Calculated properties

Task: estimate the DFT (PBEsol) result for Zn4SSe2Te (I-42m).
Answer: elastic constant C13 51.88 GPa, elastic constant C33 87.31 GPa, elastic constant C44 39.85 GPa, Poisson's ratio (Voigt–Reuss–Hill average) 0.304, longitudinal wave velocity of the polycrystalline aggregate 4.397 km/s and transverse sound velocity v_t of the polycrystalline aggregate 2.335 km/s

Task: estimate the DFT (PBEsol) result for Sr3VPO8 (R3m).
Answer: elastic constant C13 62.84 GPa, elastic constant C33 203.8 GPa, elastic constant C44 35.82 GPa, Poisson's ratio (Voigt–Reuss–Hill average) 0.316, longitudinal wave velocity of the polycrystalline aggregate 5.597 km/s and transverse sound velocity v_t of the polycrystalline aggregate 2.903 km/s

Task: estimate the DFT (PBEsol) result for Sr3BeN2O (P4/mmm).
Answer: elastic constant C13 41.60 GPa, elastic constant C33 181.3 GPa, elastic constant C44 17.41 GPa, Poisson's ratio (Voigt–Reuss–Hill average) 0.306, longitudinal wave velocity of the polycrystalline aggregate 5.399 km/s and transverse sound velocity v_t of the polycrystalline aggregate 2.856 km/s

Task: estimate the DFT (PBEsol) result for tantalum zinc gallium germanide (TaZnGaGe) (I-4m2).
Answer: elastic constant C13 71.22 GPa, elastic constant C33 241.3 GPa, elastic constant C44 68.63 GPa, Drude plasma energy ħω_p averaged over directions 4.151 eV, basal-plane Drude plasma energy ħω_p 4.554 eV and orientation-averaged ρλ product 16.28 10⁻¹⁶ Ω m²